Calculated properties

When Na2H2OS (Pm, No. 6) is calculated with SevenNet-l3i5+D3(BJ) (machine-learned potential) (remark: doubtful: it relaxed to a cell whose proportions differ from the given one's by over 8%), the volume is 13.4 Å³ per atom.